First-principles data

* Cu₃Ni₂Sc₄ (space group #164): r²SCAN (remark: metallic, and in good metals electrons carry most of the heat) Pugh's ratio B/G 3.39, longitudinal acoustic velocity 4.93 km/s, transverse elastic wave velocity vt 2.27 km/s, average speed of sound 2.55 km/s, Debye temperature 303 K, κph,min 0.84 W m-1 K-1
* AgGaMg (space group #189): r²SCAN (remark: metallic, and in good metals electrons carry most of the heat) Pugh's ratio B/G 2.19, longitudinal acoustic velocity 4.32 km/s, transverse elastic wave velocity vt 2.30 km/s, average speed of sound 2.57 km/s, Debye temperature 294 K, κph,min 0.73 W m-1 K-1
* Mg4Pt2In3 (space group C2/m): r²SCAN (remark: metallic, and in good metals electrons carry most of the heat) Pugh's ratio B/G 2.10, longitudinal acoustic velocity 3.90 km/s, transverse elastic wave velocity vt 2.10 km/s, average speed of sound 2.35 km/s, Debye temperature 257 K, κph,min 0.61 W m-1 K-1
* In₄Ni₂Sc₃ (space group #174): r²SCAN (remark: metallic, and in good metals electrons carry most of the heat) Pugh's ratio B/G 1.63, longitudinal acoustic velocity 4.94 km/s, transverse elastic wave velocity vt 2.87 km/s, average speed of sound 3.18 km/s, Debye temperature 354 K, κph,min 0.83 W m-1 K-1
* MgPd4GaAl2 (space group R-3m): r²SCAN (remark: metallic, and in good metals electrons carry most of the heat) Pugh's ratio B/G 3.02, longitudinal acoustic velocity 5.11 km/s, transverse elastic wave velocity vt 2.45 km/s, average speed of sound 2.75 km/s, Debye temperature 336 K, κph,min 0.93 W m-1 K-1
* Ir₂ScSi₂ (space group #139): r²SCAN (remark: metallic, and in good metals electrons carry most of the heat) Pugh's ratio B/G 1.97, longitudinal acoustic velocity 5.71 km/s, transverse elastic wave velocity vt 3.14 km/s, average speed of sound 3.50 km/s, Debye temperature 417 K, κph,min 1.1 W m-1 K-1
* Bi₂Mn₃O₂Sr₂ (space group #139): r²SCAN Pugh's ratio B/G 1.53, longitudinal acoustic velocity 3.86 km/s, transverse elastic wave velocity vt 2.28 km/s, average speed of sound 2.53 km/s, Debye temperature 274 K, κph,min 0.62 W m-1 K-1
* PtScSi₂ (space group #63): r²SCAN (remark: metallic, and in good metals electrons carry most of the heat) Pugh's ratio B/G 2.60, longitudinal acoustic velocity 5.43 km/s, transverse elastic wave velocity vt 2.74 km/s, average speed of sound 3.07 km/s, Debye temperature 358 K, κph,min 0.93 W m-1 K-1
* Rb₂HPO₄·2H₂O (space group #14): r²SCAN Pugh's ratio B/G 3.36, longitudinal acoustic velocity 3.76 km/s, transverse elastic wave velocity vt 1.73 km/s, average speed of sound 1.95 km/s, Debye temperature 252 K, κph,min 0.75 W m-1 K-1
* BaPd2F6 (space group I4/mmm): r²SCAN Pugh's ratio B/G 3.24, longitudinal acoustic velocity 4.46 km/s, transverse elastic wave velocity vt 2.09 km/s, average speed of sound 2.35 km/s, Debye temperature 278 K, κph,min 0.76 W m-1 K-1
* Ba₅GaMg₄ (space group #123): r²SCAN (remark: metallic, and in good metals electrons carry most of the heat) Pugh's ratio B/G 1.47, longitudinal acoustic velocity 3.13 km/s, transverse elastic wave velocity vt 1.87 km/s, average speed of sound 2.07 km/s, Debye temperature 180 K, κph,min 0.33 W m-1 K-1
* In₁₁Se₁₆ (space group #115): r2SCAN+rVV10 (remark: metallic, and in good metals electrons carry most of the heat) Pugh's ratio B/G 3.22, longitudinal acoustic velocity 3.40 km/s, transverse elastic wave velocity vt 1.59 km/s, average speed of sound 1.79 km/s, Debye temperature 178 K, κph,min 0.41 W m-1 K-1
* In₂NiO₆Sn (space group #146): r2SCAN+U Pugh's ratio B/G 2.38, longitudinal acoustic velocity 6.25 km/s, transverse elastic wave velocity vt 3.24 km/s, average speed of sound 3.63 km/s, Debye temperature 473 K, κph,min 1.4 W m-1 K-1
* Pd5GaSb (space group P4/mmm): r²SCAN (remark: metallic, and in good metals electrons carry most of the heat) Pugh's ratio B/G 2.71, longitudinal acoustic velocity 4.73 km/s, transverse elastic wave velocity vt 2.35 km/s, average speed of sound 2.64 km/s, Debye temperature 309 K, κph,min 0.81 W m-1 K-1
* MgNiRhO4 (space group Imma): r2SCAN+U Pugh's ratio B/G 3.00, longitudinal acoustic velocity 6.66 km/s, transverse elastic wave velocity vt 3.20 km/s, average speed of sound 3.60 km/s, Debye temperature 485 K, κph,min 1.5 W m-1 K-1
* Ga₄La₃Ru₄ (space group #217): r²SCAN (remark: metallic, and in good metals electrons carry most of the heat) Pugh's ratio B/G 2.82, longitudinal acoustic velocity 4.50 km/s, transverse elastic wave velocity vt 2.21 km/s, average speed of sound 2.48 km/s, Debye temperature 269 K, κph,min 0.66 W m-1 K-1